Q: What does PBEsol give for the Mg-Sc-In-Ga compound MgScInGa (Pmmm)?
A: The density of states within about 0.2 eV of the Fermi energy is 0.318 states/eV per atom, the mean carrier speed at the Fermi energy is 7.482 10⁵ m/s, the G_Hill is 49.86 GPa, the VRH-averaged elastic modulus E is 120.4 GPa, the polarization-averaged intraband plasma energy is 5.092 eV and the bulk resistivity × MFP, directional mean is 15.47 10⁻¹⁶ Ω m².

Task: estimate the LDA+SOC result for Hf3TiRh2 (P4mm).
Answer: density of states within about 0.2 eV of the Fermi energy 0.725 states/eV per atom